Simulation summary

Compound	Symmetry	System	Method	Remark	Equilibrium activation energy of diffusion by Ti vacancies, from its most stable site (Ti-rich) [eV]	Equilibrium activation energy of diffusion by Ti vacancies, from its most stable site (N-rich) [eV]
dititanium nitride	#136	Na impurity, chemical-potential range limited by precipitation of the pure elements or by vacancies forming spontaneously, without other compounds as competing phases	r2SCAN meta-GGA	this method missed its lab check	5.92	3.71